First-principles data

Task: estimate the r²SCAN with hybrid band edges result for a-Hf₂Ta₂O₉ on top of GaN (remark: a learned potential made the glass; this method failed a lab check: barrier for electrons).
Answer: electron barrier 1.38 eV

Q: What does r²SCAN+rVV10 with HSE06 band edges give for MoC(10-10)/MgPSe₃(0001), fit 2 (remark: this method failed a lab check: a barrier's change between two metals on one substrate)?
A: The electron barrier is 1.25 eV and the hole barrier is 1.75 eV.

Task: estimate the r²SCAN with HSE06 band edges result for a film of Tm on InAlAs₂(001) (remark: this method failed a lab check: a barrier's change between two contacts on one III–V crystal; this method failed a lab check: a barrier's change between two nitrides or other such compounds on Si or Ge; 4f levels left out).
Answer: electron barrier 0.540 eV and hole barrier 0.820 eV

Q: What does r²SCAN+rVV10 with HSE06 band edges give for WC(10-10)/CaIn₂P₂(0001) (remark: this method failed a lab check: a barrier's change between two metals on one substrate)?
A: The electron barrier is 1.25 eV and the hole barrier is -0.108 eV.

Q: What does r²SCAN with HSE06 band edges give for K on Ga2AsP(110) (remark: this method failed a lab check: a barrier's change between two contacts on one III–V crystal; this method failed a lab check: a barrier's change between two nitrides or other such compounds on Si or Ge)?
A: The electron barrier is 1.09 eV and the hole barrier is 0.718 eV.

Task: estimate the r²SCAN+rVV10 with HSE06 band edges result for P42/mnm TaO2(100) on C2/c Y2MoO6(110) (remark: this method failed a lab check: a barrier's change between two metals on one substrate).
Answer: electron barrier 0.374 eV and hole barrier 2.96 eV

Q: What does r²SCAN+rVV10 with HSE06 band edges give for Mo(110)/t-ZrO₂(100) (remark: this method failed a lab check: a barrier's change between two metals on one substrate)?
A: The electron barrier is 1.39 eV and the hole barrier is 4.31 eV.

Task: estimate the r²SCAN+rVV10 with HSE06 band edges result for Zn(0001)/BaMg₂Sb₂(0001) (remark: this method failed a lab check: a barrier's change between two metals on one substrate).
Answer: electron barrier 0.756 eV and hole barrier 0.410 eV

Q: What does r²SCAN+rVV10 with HSE06 band edges give for CoAl(111)/KSmS₂(0001), fit 4 (remark: this method failed a lab check: a barrier's change between two metals on one substrate; 4f levels left out)?
A: The electron barrier is 2.77 eV and the hole barrier is 0.318 eV.

Task: estimate the r²SCAN+rVV10 with HSE06 band edges result for TaN(10-10) [P-6m2]/t-HfO₂(001) (remark: this method failed a lab check: a barrier's change between two metals on one substrate).
Answer: electron barrier 2.69 eV and hole barrier 3.61 eV

Q: What does r²SCAN+rVV10 with HSE06 band edges give for Ni₂Si(101)/Ag₂O(110) (remark: this method failed a lab check: a barrier's change between two metals on one substrate)?
A: The electron barrier is 0.211 eV and the hole barrier is 0.820 eV.

Task: estimate the r²SCAN with HSE06 band edges result for Gd3Si5 on Ge(001) (remark: 4f levels left out).
Answer: electron barrier 0.195 eV and hole barrier 0.458 eV